Simulation summary

Task: estimate the HISS result for an N vacancy near the interface of Si3N4 on the polar faces of GaN (1.4 Å into the GaN from interface 1, the Ga face, (0001), of GaN against Si3N4) (remark: one site in one model; the same calculation in HSE06 missed its lab check).
Answer: Et − Ev (+3/+1), GaN 0.86 eV

Q: What does HSE06 give for an O vacancy near the interface of SiO2 on the polar faces of GaN (1.2 Å into the amorphous SiO2 from interface 1, the Ga face, (0001), of GaN against SiO2) (remark: one site in one model; this method missed its lab check)?
A: The Et − Ev (+2/0), GaN is 2.33 eV.

Task: estimate the TASK result for C-on-N substitution close to the Al₂O₃/GaN(0001) heterointerface (interface 2 (Al₂O₃ on N-polar GaN(0001̄)), 6.1 Å into the GaN) (remark: one site in one model; the same calculation in HSE06 missed its lab check).
Answer: Et − Ev (0/-1), GaN 0.44 eV